formula; space group; case; theory; remark; result
NbTaAl2N4O2; P1, #1; C at the N position (CN) (site 2 of 4), 6.25% C substitution; DFT-PBEsol; -; "net μ_spin per cell 1 μ_B; maximum site-projected spin moment 0.727 μ_B"
WCr2P3; P-6m2; (11-20) surface, 9.3 Å film; DFT-PBEsol; doubtful; "average nearest-neighbour interatomic distance 2.294 Å; slab thickness between the outermost nuclei 8.187 Å; shortest interatomic distance 2.216 Å"